1L-Bi2Se3 on polar 1L α-In2Se3, 1×1 on 1×1 cells, the polar layer strained to fit, the polar layer's dipole towards Bi2Se3, which lies on its fourfold side
functional: HSE06 on r²SCAN+rVV10 geometries
remark: not checked against measurements
valence band maximum relative to the vacuum above (at 0.36 of the way from Γ to M): -5.738 eV
share of the valence band maximum on layer 1 from the bottom: 100 %
share of the valence band maximum on layer 2 from the bottom: 0.00 %
conduction band minimum relative to the vacuum above (at Γ): -4.961 eV
share of the conduction band minimum on layer 1 from the bottom: 5 %
share of the conduction band minimum on layer 2 from the bottom: 95 %

5-layer stack of WSe2 in AbA CaC BcB AbA BaB stacking, sites lettered from the bottom, anions in capitals
functional: r²SCAN+rVV10
remark: not checked against measurements
valence band maximum relative to the vacuum above (at Γ): -4.998 eV
share of the valence band maximum on layer 1 from the bottom: 16 %
share of the valence band maximum on layer 2 from the bottom: 44 %
share of the valence band maximum on layer 3 from the bottom: 30 %
share of the valence band maximum on layer 4 from the bottom: 9 %
share of the valence band maximum on layer 5 from the bottom: 1 %

5-layer stack of BN in Ab Ca Ab Bc Ca stacking, sites lettered from the bottom, anions in capitals
functional: rev-vdW-DF2
remark: not checked against measurements
valence band maximum relative to the vacuum above: -5.669 eV
conduction band minimum relative to the vacuum above: -1.598 eV

bilayer of MoSSe (Se-Mo-S from the bottom) on MoSSe (S-Mo-Se from the bottom) in AbA CbC stacking, sites lettered from the bottom, anions in capitals
functional: HSE06 on r²SCAN+rVV10 geometries
remark: not checked against measurements
valence band maximum relative to the vacuum above (at Γ): -6.324 eV
share of the valence band maximum on layer 1 from the bottom: 50 %
share of the valence band maximum on layer 2 from the bottom: 50 %
conduction band minimum relative to the vacuum above (at K): -4.426 eV
share of the conduction band minimum on layer 1 from the bottom: 50 %
share of the conduction band minimum on layer 2 from the bottom: 50 %

5-layer stack of MoS2 in AbA BcB AbA BaB CbC stacking, sites lettered from the bottom, anions in capitals
functional: r²SCAN+rVV10
remark: not checked against measurements
valence band maximum relative to the vacuum above (at Γ): -5.447 eV
share of the valence band maximum on layer 1 from the bottom: 9 %
share of the valence band maximum on layer 2 from the bottom: 38 %
share of the valence band maximum on layer 3 from the bottom: 35 %
share of the valence band maximum on layer 4 from the bottom: 15 %
share of the valence band maximum on layer 5 from the bottom: 2 %

2L MoSe2 (3R, AbA/BcB), under a vertical pressure of 1 GPa, sites lettered from the bottom, anions in capitals
functional: HSE06 on r²SCAN+rVV10 geometries
remark: not checked against measurements
valence band maximum relative to the vacuum above (at Γ): -5.517 eV
share of the valence band maximum on layer 1 from the bottom: 47 %
share of the valence band maximum on layer 2 from the bottom: 53 %
conduction band minimum relative to the vacuum above (at K): -3.880 eV
share of the conduction band minimum on layer 1 from the bottom: 100 %
share of the conduction band minimum on layer 2 from the bottom: 0.00 %

a 3-layer stack of MoSi2N4 in AbBcBbA CaAbAaC AcCbCcA stacking, sites lettered from the bottom, anions in capitals
functional: LDA
remark: not checked against measurements
valence band maximum relative to the vacuum above: -5.492 eV
conduction band minimum relative to the vacuum above: -3.949 eV

AbBcA BaCcB structure of bilayer α-In2Se3 with octahedral sides in and tetrahedral sides out, at -1% biaxial strain, sites lettered from the bottom, anions in capitals
functional: rev-vdW-DF2 with spin-orbit coupling
remark: not checked against measurements; a layer's own planes slip at some shifts, so it may keep its form only by symmetry
valence band maximum relative to the vacuum above (at Γ): -5.114 eV
share of the valence band maximum on layer 1 from the bottom: 58 %
share of the valence band maximum on layer 2 from the bottom: 42 %
conduction band minimum relative to the vacuum above (at Γ): -4.653 eV
share of the conduction band minimum on layer 1 from the bottom: 48 %
share of the conduction band minimum on layer 2 from the bottom: 52 %